[GGA-PBEsol] tetragonal cesium rubidium tin iodide (CsRbSnI6) in I-4m2, no. 119: mean nearest-neighbour (NN) spacing = 3.134 Å